r2SCAN+D3(BJ) gives C15H10O2 (P-1) (remark: doubtful: the cell isn't fully relaxed) a hole eff. mass (directional harmonic avg.) of 2.321 m₀.